Calculated properties

silver sulfide Ag2S3 (Fdd2) by r2SCAN+rVV10 → energy separation between the two highest valence bands 0.51 eV
double perovskite neodymium magnesium titanate by DFT-r2SCAN → energy separation between the two highest valence bands 0.00 eV
C16H15NOS (Cc) by r2SCAN+rVV10 → energy separation between the two highest valence bands 0.00 eV
CeNI (P4/nmm) by r2SCAN+rVV10 → energy separation between the two highest valence bands 0.00 eV